Computed values

## cubic IrRhZnGa (F4̄3m, cubic), (110) face, thickness t = 6.3 Å
HSE results
theoretical bandgap energy: 0.00 eV

## zinc-blende CuI, (110) face, thickness t = 12.6 Å
BLYP results
theoretical minimum vertical band gap: 1.589 eV
measured: bulk CuI (sphalerite, F-43m): band gap 3.06 eV (298 K)